First-principles data

We ran ωB97M-V/SMD//B3LYP-D4 with no outer waters on [Ru(NH2OH)2(H2O)4]²⁺(aq) (octahedral, singlet, ligand bound by 2 amine N, protonated at O on N ×2; ligand, in any protonation state: hydroxylamine) and found that its Wiberg index of the ruthenium–amine nitrogen bond is 0.46, its lowest Ru–O(H2O) WBI is 0.24 and its greatest Ru–Ow Wiberg index among the water ligands is 0.29.